crystal  space group  case  method  remark  result
CdAlHg6Ca8  Cmmm  -  SevenNet-l3i5 (machine-learned potential)  -  incompressibility 36 GPa
Al4B3P3As4  R3m  -  MACE-MPA-0 (machine-learned potential)  without LO-TO splitting  maximum zone-center phonon frequency (no LO-TO splitting) 488 1/cm
MoHf3N3  R3m  at 6 GPa  r2SCAN meta-GGA  -  ΔV/V -2.579 %
Mn3Nb2Zr  I4/mmm  -  r2SCAN meta-GGA  -  E_f 0.05 eV atom⁻¹
In2Al4PSb5  Cm  -3.6% biaxial strain in the (001) plane, other dimensions held  GGA-PBEsol  doubtful: two programs disagree under PBEsol  energy difference ΔE with respect to the unstrained lattice 33.48 meV atom⁻¹
FeRuBa2O6  Fm-3m  -  WC  -  magnetic moment 0.63 Bohr magnetons per atom
TiNbMo5  Fmm2  -  rev-vdW-DF2  -  DOS within ~0.2 eV of EF 0.798 states/eV per atom
Au4Nb3  I4/mmm  -  GGA-PBEsol  -  DOS within ~0.2 eV of EF 0.743 states/eV per atom